Computed values

According to PBEsol on HSE06 bands + SOC, GeC in R-3m has an electron mobility (⊥ c, 300 K) of 390.5 cm²/Vs and an average electron mobility perpendicular to the stress at 300 K of 390.5 cm²/Vs.
At the PBEsol on HSE06 bands + SOC level, BGaP2 in P-4m2 (remark: doubtful) shows an electron mobility (⊥ c, 300 K) of 895.0 cm²/Vs and a c-axis μp at 300 K of 733.9 cm²/Vs.